DFT results

Formula, Symmetry, System, Functional, Result
MgO2Zn(100) surface, P4/nmm, 6.0 Å thick film, r2SCAN+rVV10, E_surf 2.22 J/m2
Mg2SiO4 (dimagnesium silicate), Cmc21, "substitutional sodium on the silicon site, 1-in-6 replacement", r²SCAN, lattice parameter a 2.834 Å; b lattice parameter 9.532 Å; c 9.423 Å; average of the 6 shortest interatomic distances from the doping site 2.178 Å; change in cell volume per atom 4.845 %